First-principles data

rhombohedral perovskite BiAlO3, biaxial ε_∥ = +1%, (11-20) plane by HSE06 → calculated band gap 4.23 eV
BaSrAl4S8 (C222, orthorhombic), biaxial ε_∥ = +2%, (100) plane by HSE06 → calculated band gap 4.88 eV
CdI2-type SiS2 (P-3m1), +4.5% shear strain between [0001] and [11-20] by HSE06+D3 → calculated band gap 2.21 eV
MgZnLa2In2 (C2/m, monoclinic) by HSE06 → calculated band gap 0.00 eV
CS14 (R-3m), at 2 GPa by RS-DDH → calculated band gap 3.89 eV
Sn3Se2Te (P-3m1, trigonal), input structure in space group P-3m1 by LDA → calculated band gap 0.00 eV
CsNa2Bi (Fm-3m, cubic) by HSE06 → calculated band gap 0.55 eV
In3Ga3Se4Te2 (Cm, monoclinic) by PBE0+SOC → calculated band gap 1.71 eV
BiGaCl6 (R-3, rhombohedral) by HSE06 → calculated band gap 3.52 eV
Pb3S2Te (C2/c, monoclinic) by r2SCANh → calculated band gap 1.17 eV
stannite-type CuMn2InSe4 (I-42m, tetragonal), -0.5% uniaxial strain parallel to [110] by HSE06 → calculated band gap 1.90 eV
MgCu2Ga (I-4m2, tetragonal) by r²SCAN → calculated band gap 0.00 eV